Calculated properties

## CsCl-type CuZr, biaxial ε∥ = -1%, (111) plane
DFT-PBEsol results
remark: doubtful: the average over energy may be far from the value at the Fermi level itself, and can even change the other way
electronic density of states near the Fermi level (within about 0.2 eV): 1.351 states/eV per atom

## Fe2CoNi in P4/mmm, biaxial ε∥ = -2%, (001) plane
DFT-PBEsol results
electronic density of states near the Fermi level (within about 0.2 eV): 1.235 states/eV per atom
mean carrier speed at the Fermi energy: 2.322 10⁵ m/s
spin polarization near EF: -75.08 %
maximum atom-resolved spin moment: 2.681 μ_B
strain energy: 2.896 meV atom⁻¹
mean in-plane stress (negative in compression): -1.647 GPa

## Cu in Fm-3m
DFT-r2SCAN results
electronic density of states near the Fermi level (within about 0.2 eV): 0.283 states/eV per atom
mean carrier speed at the Fermi energy: 11.53 10⁵ m/s
VRH shear modulus G: 57.46 GPa
VRH Young's modulus: 154.3 GPa
c11: 201.6 GPa
c12: 145.2 GPa
measured: shear modulus 44 GPa (fcc), Young's modulus 120 GPa (fcc), C11 168.4 GPa (cubic, single crystal, 298 K), C12 122.1 GPa (fcc)

## ordered Hf0.5Ti0.5Se2 in Cmmm
DFT (LDA) results
electronic density of states near the Fermi level (within about 0.2 eV): 0.165 states/eV per atom

## HgZn2Sn in F-43m
DFT-PBE results
remark: doubtful: the k-mesh, or the interpolation on it, may be too coarse
electronic density of states near the Fermi level (within about 0.2 eV): 0.387 states/eV per atom

## TaWSSe3 in P3m1
LAK results
electronic density of states near the Fermi level (within about 0.2 eV): 0.400 states/eV per atom

## ZrWSiN in R3m
DFT-PBE results
electronic density of states near the Fermi level (within about 0.2 eV): 0.611 states/eV per atom
mean carrier speed at the Fermi energy: 3.534 10⁵ m/s

## TiFe2Pd in P4mm
DFT-PBEsol results
electronic density of states near the Fermi level (within about 0.2 eV): 0.807 states/eV per atom
mean carrier speed at the Fermi energy: 2.527 10⁵ m/s
spin polarization near EF: -57.19 %
maximum atom-resolved spin moment: 2.886 μ_B